r²SCAN gives InTaO4 (Cmmm) (remark: doubtful: it includes the strain energy of another functional's geometry) a formation enthalpy of -2.6 eV per atom. LAK predicts that ordered W₀.₇₅Mo₀.₂₅Se₂ (#187) (remark: doubtful: it includes the strain energy of another functional's geometry) has a formation enthalpy of -0.5 eV per atom. As measured, FeTe2 (Pnnm) has a formation enthalpy of -17.2 kcal/mol, or -0.249 eV/atom (298 K). GGA-PBE predicts that marcasite FeTe2 (Pnnm) has a formation enthalpy of -0.2 eV per atom. PBE+D3(BJ) predicts that ordered InTe₀.₂₅Se₀.₂₅S₀.₅ (#156) has a formation enthalpy of -0.5 eV per atom.